| compound | system | method | remark | most stable charge state [e] |
|---|---|---|---|---|
| an extra Ni atom in amorphous Ga2O3 | Fermi level at mid-gap | PBEsol on r2SCAN geometries | not checked against measurements; a learned potential made the glass | 2 |
| indium interstitial in amorphous Ga2O3 | Fermi level at mid-gap | r²SCAN | not checked against measurements; a learned potential made the glass | 3 |